Calculated properties

H-terminated Si(110) (one H per surface Si atom), ordered monolayer of the alkene C20H40 (Si-H* + R-CH=CH2 → Si-CH2CH2R*, R = octadecyl), 3.19 molecules per nm², 2 per cell; optB88-vdW on rev-vdW-DF2 geometries (remark: not checked against measurements); reaction energy per molecule (from the uncoated surface and the gas, negative if favourable): -3.44 eV
(2×2)-O/Ru(0001), 0.25 ML in hcp hollow sites, band of the C-H stretch of CH2 bonded to C and Ru (the higher in wavenumber of 2 such; one mode per cell) at the reacting site after the step Pt(MeCp)Me3 → C9H15Pt* + H* (Pt(MeCp)Me3 dissociates at a C-H bond of the ring's methyl), 1.0 nm² cell; r2SCAN+rVV10 (remark: the product may have lower forms); mean length of the stretching bonds: 1.093 Å; Cartesian force constant between the bond's two atoms (along the bond): 30.1 eV/Å²
pseudomorphic Si0.5Ge0.5 on Si(001), Ge atom (bonded to 2 Si at 2.38 to 2.40 Å and 2 Ge at 2.42 to 2.45 Å; 3.8 Å from the defect's centre; 2.1 Å into the Si0.5Ge0.5 from the interface) at a Ge vacancy (charge -1; spin moment 1 μB; 4.9 Å into the Si0.5Ge0.5 from the interface) in a stack; PBEsol ΔSCF on HSE06 geometries (remark: atoms' shifts narrowly missed their lab check; one small model of the interface); initial-state part of the Ge 2p shift (relative to the mean line inside the Si0.5Ge0.5 without the defect): -0.21 eV; final-state (screening) part of the Ge 2p shift (relative to the mean line inside the Si0.5Ge0.5 without the defect): -0.05 eV
nickel disilicide [#225], substitutional Ta on the Ni site (Ta_Ni), rich limits set by the pure elements or spontaneous vacancies, ignoring other compounds; r2SCAN (remark: not checked against measurements); solution energy (Ni-rich, Ta from bulk Ta): 2.30 eV; solution energy (Si-rich, Ta from bulk Ta): 1.96 eV
anatase titanium dioxide [#141], substitutional Co on the Ti site (Co_Ti), net spin 3 μB at charge +2 and 2 μB at charge +1, in a metastable form at charge +1; HSE06 (remark: the same atoms are lower as another defect; the spin is unsure; such energies were too low in their lab check); vertical emission energy if radiative (electron capture at charge +2): 2.00 eV; vertical photoionization energy (electron release from charge +1): 3.54 eV
amorphous indium gallium zinc oxide with an atomic ratio of In:Ga:Zn = 3:1:1, Zn atom (bonded to 3 O at 1.88 to 1.94 Å), defect-free, quenched sample 5; HSE06 on r2SCAN geometries (remark: such values missed their lab check; a learned potential made the glass); quadrupole coupling C_Q of ⁶⁷Zn: 48.8 MHz
GaN with dual cation substitution by Sr (8.33%) and Si (8.33%) in the layered-hexagonal (h-BN-type) phase, layers held planar, stress-free, one quasi-random Ga40Sr4Si4N48 cell; HSE06 on r2SCAN+rVV10 geometries (remark: this method missed its lab check); theoretical band gap (counting any defect levels): 2.37 eV
zircon-type hafnium silicate, Al–Al defect pair (Al_Si–Al_Si), charge -1, spin 1/2, about Cs symmetry, nucleus: Al with 4 O at 1.70 to 1.81 Å, part of the defect, 1.81 Å from the atom with the most spin; HSE06 (remark: this charge is never the stable one; the sign means little, as η is near 1); quadrupole coupling eQVzz/h of ²⁷Al: 13.3 MHz; field-gradient asymmetry η: 0.90
the reaction Al(CH3)3* → Al(CH3)2* + CH3* on Mo(321) precovered with 6.3 Br per nm², 1.11 nm² cell; rev-vdW-DF2 (remark: this method missed its lab check on clean surfaces' barriers; the clean surface's value is doubtful); energy of the transition state less that on the clean surface, both relative to the gas: 1.92 eV
an adlayer of Cp on Al/Cu-terminated θ-CuAl2(101), 1.88 nm² cell; optB88-vdW//rev-vdW-DF2 (remark: not checked against measurements; the surface itself rearranges); mean formation energy per adsorbate (3.7 per nm², against CH4(g) and H2(g)): 5.39 eV
isolated Al adatom at an Ge-alloyed B-type step edge on Al(111) (Ge in alternate edge sites); RPBE (remark: the same calculation in r2SCAN+rVV10 missed its lab check on barriers; the adatom is metastable, as it's lower once it enters or rearranges the surface; the added element's arrangement is assumed); hopping barrier on the upper terrace: 0.035 eV; hopping barrier along the step's foot: 0.247 eV; barrier for descending the step by a hop, from its upper edge: 0.104 eV; Ehrlich-Schwoebel barrier by a hop (descent saddle less terrace saddle): 0.197 eV; barrier for descending the step by exchange, from its upper edge: 0.015 eV; Ehrlich-Schwoebel barrier by exchange (descent saddle less terrace saddle): 0.109 eV
amorphous indium gallium zinc oxide with an atomic ratio of In:Ga:Zn = 1:4:1, Zn atom (neighbours O at 1.91, 2.18, 2.34 and 2.38 Å; H at 1.72 Å; nearest metal Ga at 2.97 Å; 1.72 Å from the defect) at an O vacancy holding one H (charge -1; as H on metal; the missing O was bonded to 1 In, 1 Ga and 1 Zn; nearest metals Zn at 2.2 Å, Ga at 2.2 Å, In at 2.5 Å, Ga at 2.8 Å and Zn at 3.1 Å); HSE06 ΔSCF on r2SCAN geometries (remark: not checked against measurements; a learned potential made the glass; it may ionize in a larger cell; metals trap two of the electrons, and in HSE06 such forms are almost never as stable as charge +1; without the cell's charged background, about 0.2 eV higher per unit of positive charge); core-level Zn 2p binding-energy shift (relative to its element's mean in the defect-free film): 0.49 eV